Computed values

1. Si$_{6}$C$_{3}$SnGe$_{2}$ (space group Cm): MACE-MPA-0 (machine-learned potential) polycrystalline shear modulus in the Voigt-Reuss-Hill approximation 40.89 GPa, polycrystalline Young's modulus (Hill) 109.2 GPa, highest Γ-point phonon frequency of the simulation cell 638.8 cm^-1, ΔE$_{mix}$ vs. R3m Si$_{2}$CSn and R3m Si$_{2}$CGe -2.249 meV atom⁻¹, polycrystalline Poisson's ratio ν (Hill average) 0.335, empirical-model Hv 6.174 GPa